Simulation summary

crystal; space group; system; measured; functional; remark; result
Co₂YCaGe₂; #164; -; -; HSEsol; -; calculated band gap 0.0 eV
Zr2CdN; Cmcm; -; -; DFT-PBEsol; without LO-TO splitting; top optical phonon 540 cm-1
VReS₃Te; #156; -; -; r2SCAN+D3(BJ); -; bulk modulus 48 GPa
strontium aluminum niobate (Sr₂AlNbO₆); #225; +0.8% uniaxial strain along [110]; unstrained Sr2AlNbO6 (Fm-3m): static permittivity 31 (ceramic, microwave frequency); DFT-PBEsol; -; static permittivity 29